Calculated properties

* Co2HfZn2Zr (#6): PET-OMat-S (machine-learned potential) energy of mixing from ZrCoZn and HfCoZn in the Cmcm structure 1.195 meV/atom